DFT results

We ran DFT-PBE on Ga₂In₆SbAs₇ (Amm2, #38) (remark: doubtful: it includes the strain energy of another functional's geometry) and found that its energy of mixing from GaIn3As4 and GaIn3Sb4 in the Pmm2 structure is 4.272 meV/atom.

We ran DFT-PBEsol on GaIn3Sb2As2 (Pmm2) and found that its energy of mixing from GaIn3As4 and GaIn3Sb4 in the Pmm2 structure is 21.48 meV/atom.